DFT results

Task: estimate the r2SCAN-D4//ωB97X-D3(BJ) result for the gas-phase dissociative ionization e⁻ + Co(SiH3)(CO)2 → Co(CO)2 + SiH3⁺ + 2 e⁻ (remark: not checked against measurements; the double hybrid and the other functionals disagree; a ground state's spin is unsure).
Answer: minimum energy thermochemically required for the reaction at 0 K 10.14 eV

Q: What does B2GP-PLYP-D3(BJ)//ωB97X-D3(BJ) give for the gas-phase dissociative electron attachment e⁻ + GaMe2(SiH3) → GaMe2⁻ + SiH3 (remark: not checked against measurements)?
A: The minimum energy thermochemically required for the reaction at 0 K is 2.01 eV.

Task: estimate the CCSD(T)//ωB97X-D3(BJ) result for the gas-phase dissociative ionization e⁻ + PO(OMe)2 → P(OMe)2 + O⁺ + 2 e⁻ (remark: not checked against measurements).
Answer: minimum energy thermochemically required for the reaction at 0 K 18.88 eV

Q: What does r2SCAN-D4//ωB97X-D3(BJ) give for the gas-phase dissociative electron attachment e⁻ + SiH2(NEt2)2 → SiH2(NEt2)⁻ + NEt2 (remark: not checked against measurements)?
A: The minimum energy thermochemically required for the reaction at 0 K is 2.59 eV.

Q: What does PBE0-D3(BJ)//ωB97X-D3(BJ) give for the gas-phase ion-pair formation e⁻ + AlCl2(PH3) → AlCl2⁻ + PH3⁺ + e⁻ (remark: not checked against measurements)?
A: The minimum energy thermochemically required for the reaction at 0 K is 8.12 eV.

Task: estimate the ωB97M-V//ωB97X-D3(BJ) result for the gas-phase dissociative ionization e⁻ + Si(NHtBu)2 → Si(NHtBu)⁺ + NHtBu + 2 e⁻ (remark: not checked against measurements).
Answer: minimum energy thermochemically required for the reaction at 0 K 10.09 eV

Task: estimate the r2SCAN-D4//ωB97X-D3(BJ) result for the reaction BBr3(thf)(g) + e⁻ → BBr2(thf)(g) + Br⁻(g) (thf: tetrahydrofuran) (remark: not checked against measurements).
Answer: minimum energy thermochemically required for the reaction at 0 K 0.65 eV

Task: estimate the CCSD(T)//ωB97X-D3(BJ) result for the CrO2⁻ + O dissociation channel of electron attachment to an isolated CrO3 molecule (remark: not checked against measurements; a large triples correction).
Answer: minimum energy thermochemically required for the reaction at 0 K 2.44 eV

Q: What does r2SCAN-D4//ωB97X-D3(BJ) give for the gas-phase dissociative electron attachment e⁻ + AlMe(OMe)2 → Al(OMe)2⁻ + CH3 (remark: not checked against measurements)?
A: The minimum energy thermochemically required for the reaction at 0 K is 1.99 eV.

Q: What does PBE0-D3(BJ)//ωB97X-D3(BJ) give for the gas-phase dissociative ionization e⁻ + Sn(tBu) → Sn⁺ + tBu + 2 e⁻ (remark: not checked against measurements)?
A: The minimum energy thermochemically required for the reaction at 0 K is 8.83 eV.

Q: What does B2GP-PLYP-D3(BJ)//ωB97X-D3(BJ) give for the gas-phase ion-pair formation e⁻ + SiCpF2 → SiCpF⁺ + F⁻ + e⁻ (remark: not checked against measurements)?
A: The minimum energy thermochemically required for the reaction at 0 K is 9.27 eV.

Task: estimate the CCSD(T)//ωB97X-D3(BJ) result for the gas-phase dissociative ionization e⁻ + MeN=CH2 → CH3NCH + H⁺ + 2 e⁻ (parent molecule: N-methylmethanimine).
Answer: minimum energy thermochemically required for the reaction at 0 K 17.71 eV

Q: What does r2SCAN-D4//ωB97X-D3(BJ) give for dissociative ionization of gaseous TaClBr into TaCl + Br⁺ + 2 e⁻ by electron impact (remark: not checked against measurements; includes a large, rough spin-orbit shift; a ground state's spin is unsure)?
A: The minimum energy thermochemically required for the reaction at 0 K is 16.61 eV.

Task: estimate the PBE0-D3(BJ)//ωB97X-D3(BJ) result for the gas-phase ion-pair formation e⁻ + GaEt2Cl → GaEt2⁺ + Cl⁻ + e⁻ (remark: not checked against measurements).
Answer: minimum energy thermochemically required for the reaction at 0 K 6.90 eV

Task: estimate the ωB97M-V//ωB97X-D3(BJ) result for the gas-phase dissociative ionization e⁻ + TiCp(NMe2) → Ti(NMe2) + Cp⁺ + 2 e⁻ (remark: not checked against measurements; a ground state's spin is unsure).
Answer: minimum energy thermochemically required for the reaction at 0 K 12.69 eV

Task: estimate the PBE0-D3(BJ)//ωB97X-D3(BJ) result for the gas-phase ion-pair formation e⁻ + PFCl → PCl⁺ + F⁻ + e⁻ (remark: not checked against measurements).
Answer: minimum energy thermochemically required for the reaction at 0 K 10.80 eV